When As-site vacancy at the (110)-plane antiphase boundary of cubic InAs [F-43m, No. 216] (after a lateral shift from the ideal structure, charge state +1) is calculated with HSE06 on r2SCAN geometries (remark: not checked against measurements; the reference site may not be converged), the segregation energy at the site closest to the fault plane (negative = bound) is -0.727 eV.
When Co substituting for Al at the (110) antiphase boundary in cubic AlRh [Pm-3m, No. 221] (1/2[1-11] shift, after a sideways translation away from the ideal geometry) is calculated with DFT (r2SCAN) (remark: not checked against measurements), the segregation energy at the site closest to the fault plane (negative = bound) is 0.331 eV and the segregation energy at the lowest-energy site near the fault (negative = bound) is 0.217 eV.
We ran DFT (r2SCAN) on bromine replacing tellurium at the intrinsic stacking fault on the (111) plane in cubic ZnTe [F-43m, No. 216] (charge state +1) (remark: not checked against measurements) and found that its dopant segregation energy at the site closest to the fault plane, taken from the side of the polar fault with the lower dopant energy, negative values meaning segregation is favored is -0.009 eV.
When Zr substituting for In at the I1 intrinsic stacking fault on (0001) in hexagonal InN [P6₃mc, No. 186] (charge state +1) is calculated with HSE06 on r2SCAN geometries (remark: not checked against measurements), the dopant segregation energy at the site closest to the fault plane, taken from the side of the polar fault with the lower dopant energy, negative values meaning segregation is favored is 0.042 eV and the dopant segregation energy at the most favorable site near the fault, taken from the side of the polar fault with the lower dopant energy, negative values meaning segregation is favored is 0.001 eV.
We ran PBEsol on r2SCAN geometries on Cu-site Hf at the energy barrier top for 1/6[11-2] shear on (111) in cubic Cu [Fm-3m, No. 225] (remark: not checked against measurements) and found that its segregation energy at the site closest to the fault plane (negative = bound) is -0.126 eV.
We ran PBEsol on r2SCAN geometries on Si_N at the (111) CTB in cubic BN [F-43m, No. 216] (ortho-twin, in the -1 charge state) (remark: not checked against measurements) and found that its dopant segregation energy at the site closest to the fault plane, taken from the side of the polar fault with the lower dopant energy, negative values meaning segregation is favored is -0.094 eV and its dopant segregation energy at the most favorable site near the fault, taken from the side of the polar fault with the lower dopant energy, negative values meaning segregation is favored is -0.110 eV.
When substitutional Al on the C site at the (3,1) single Shockley stacking fault on the (0001) plane in hexagonal SiC [P6₃mc, No. 186] (polytype 4H, Zhdanov numbers along the outward normal of the Si face, net charge -1) is calculated with r2SCAN (VASP) (remark: not checked against measurements; uncertain by about 0.005 eV from the potential step across the fault), the energy change on moving the guest from a bulk cubic site on its lower-energy side of the polar fault to the site nearest the fault plane (negative if bound) is -0.092 eV.
When Si on Rh's site at the top of the slip by 1/6[11-2] on (111) in Rh [Fm-3m] is calculated with PBEsol on r2SCAN geometries (remark: not checked against measurements), the segregation energy at the site closest to the fault plane (negative = bound) is -0.146 eV.